Crystal & Case & Theory & Result \\
\hline
gaseous YBr⁻ & doublet, anion of: yttrium monobromide & ωB97X-D3(BJ) & interatomic distance d(Y-Br) 2.679 Å \\
gaseous YBr & - & PBE0-D3(BJ) & R(Y-Br), central atom-ligand 2.537 Å; IAO atomic charge at the Y centre 0.35 e; Q_Bader of the central Y 0.71 e \\
gaseous YBr3⁻ & doublet, anion of: yttrium tribromide & ωB97X-D3(BJ) & center-to-ligand Y-Br separation 2.655 Å; angle subtended at Y by two Br atoms 117 ° \\